Computed values

Compound; Symmetry; Method; Lowest optical phonon at the zone centre (negative if imaginary) [cm⁻¹]
Ge2V2Te5; P-3m1; rVV10; -44.00